Calculated properties

| crystal | method | ideal work of separation (W_sep) [J m-2] | closest atomic contact across the interface [angstrom] | work function difference (TbHg minus HfRu) [eV] |
|---|---|---|---|---|
| TbHg (110)/HfRu (110) | r²SCAN+rVV10 | 3.03 | 2.94 | -0.75 |